GaAl6As6Sb (space group R3m, #160) by PBE → formation energy -0.41 eV per atom
PbSc2TiO6 (space group R32, #155) by PBE → formation energy -2.69 eV per atom